Simulation summary

## AgZrGe (P4/nmm, no. 129)
r2SCAN meta-GGA results
enthalpy of formation: -0.50 eV atom⁻¹

## W3TiCN3 (P3m1, no. 156)
r2SCAN meta-GGA results
enthalpy of formation: -0.43 eV atom⁻¹

## B13N2 (R-3m, no. 166)
r2SCAN meta-GGA results
enthalpy of formation: -0.23 eV atom⁻¹

## Rh2VMg (Fm-3m, no. 225)
r2SCAN-L results
enthalpy of formation: -0.45 eV atom⁻¹

## In3Fe2Mn (P4/mmm, no. 123)
HSE06 hybrid DFT results
remark: not the ground state; doubtful: it includes the strain energy of another functional's geometry
enthalpy of formation: 0.23 eV atom⁻¹

## Pb2Pd4Mg3 (P-3m1, no. 164)
vdW-DF-cx results
remark: doubtful: it includes the strain energy of another functional's geometry
enthalpy of formation: -0.44 eV atom⁻¹

## Ti7Cu2Co5 (P4/mmm, no. 123)
DFT (PBEsol) results
enthalpy of formation: -0.31 eV atom⁻¹

## In5Ti3 (Cmmm, no. 65)
DFT (PBEsol) results
enthalpy of formation: -0.15 eV atom⁻¹

## SnBi3Ag12 (P4/mmm, no. 123)
PET-OMat-S (machine-learned potential) results
enthalpy of formation: 0.04 eV atom⁻¹

## BClBrI (P21/m, no. 11)
DFT-LDA results
remark: doubtful: it includes the strain energy of another functional's geometry
enthalpy of formation: -0.69 eV atom⁻¹

## HfCu2MgTe4 (I-42m, no. 121)
rSCAN results
remark: doubtful: it includes the strain energy of another functional's geometry
enthalpy of formation: -0.53 eV atom⁻¹

## NbSr2AlO6 (I4/mmm, no. 139), 100% unlike-species pairs, P4/mmm ordering
DFT (PBEsol) results
enthalpy of formation: -3.15 eV atom⁻¹

## Ag12W (Im-3, no. 204)
DFT (PBEsol) results
enthalpy of formation: 0.33 eV atom⁻¹

## K2NaLaF6 (P4/mcc)
r2SCAN meta-GGA results
enthalpy of formation: -3.47 eV atom⁻¹

## In2Zn2AgAu (P3m1, no. 156)
PET-OMat-S (machine-learned potential) results
enthalpy of formation: -0.03 eV atom⁻¹

## PbCdSSe (R3m, no. 160)
PET-OMat-S (machine-learned potential) results
enthalpy of formation: -0.49 eV atom⁻¹

## PtHfSe4 (P1, no. 1)
r2SCAN+D3(BJ) results
enthalpy of formation: -0.93 eV atom⁻¹

## CsYCl2Br2 (R3m)
PET-OMat-S (machine-learned potential) results
enthalpy of formation: -2.14 eV atom⁻¹

## AgLa3O6 (P2/m, no. 10)
r2SCAN+rVV10 results
remark: doubtful: it includes the strain energy of another functional's geometry
enthalpy of formation: -2.98 eV atom⁻¹

## Co3Cr (Pmmn, no. 59)
DFT-LDA results
remark: doubtful: it includes the strain energy of another functional's geometry
enthalpy of formation: -0.08 eV atom⁻¹

## TiGeO4 (I-4)
DFT-LDA results
enthalpy of formation: -2.58 eV atom⁻¹

## Cu5Rh (P2/m, no. 10)
DFT (PBEsol) results
enthalpy of formation: 0.03 eV atom⁻¹

## Sn2La4O (I4/mmm, no. 139)
vdW-DF results
remark: doubtful: it includes the strain energy of another functional's geometry
enthalpy of formation: -1.32 eV atom⁻¹

## AuIr3Hf4 (Pm, no. 6)
BEEF-vdW results
enthalpy of formation: -0.82 eV atom⁻¹